Computed values

SevenNet-0 (machine-learned potential) gives a 2D sheet of SnO (stannous oxide) (strained +1% along both in-plane axes) a total energy per atom referenced to zero strain of 1.582 meV/atom and a mean in-plane 2D stress (positive = tensile) of 0.659 N/m. PET-OMat-S (machine-learned potential) predicts that Na₉Sn₄ (Cmcm) (sheared by +1.5% between the [010] and [001] axes) has a total energy per atom referenced to zero strain of 0.146 meV/atom and a shear stress component of 0.112 GPa. rev-vdW-DF2 predicts that ordered GeS₀.₂₅Te₀.₇₅ (Pm) (+1% axial strain in the [001] direction) has a total energy per atom referenced to zero strain of 0.564 meV/atom and a uniaxial stress σ (positive in tension) of 0.743 GPa. DFT (LDA) predicts that ZnSiO₃ (zinc metasilicate) (R32) (uniaxial ε_[0001] = +3.6%, ε⊥ = 0) has a total energy per atom referenced to zero strain of 15.25 meV/atom and a uniaxial stress σ (positive in tension) of 15.29 GPa. PET-MAD-S 1.6+D3(BJ) (machine-learned potential) gives cubic perovskite strontium stannate (+1% axial strain in the [001] direction) a total energy per atom referenced to zero strain of 1.203 meV/atom and a uniaxial stress σ (positive in tension) of 2.858 GPa. PET-MAD-S 1.6 (machine-learned potential) predicts that orthorhombic nickel germanide (Pnma) (sheared by +2.25% between the [010] and [001] axes) has a total energy per atom referenced to zero strain of 1.348 meV/atom and a shear stress component of 1.447 GPa. PET-OMat-S (machine-learned potential) gives a 2D sheet of InTe (indium monotelluride) (strained -2% along both in-plane axes) a total energy per atom referenced to zero strain of 5.728 meV/atom and a mean in-plane 2D stress (positive = tensile) of -1.147 N/m. DFT-PBEsol gives Al2O3 (R-3) (+3% shear strain between [1-100] and [0001]) a total energy per atom referenced to zero strain of 2.428 meV/atom and a shear stress component of 2.841 GPa.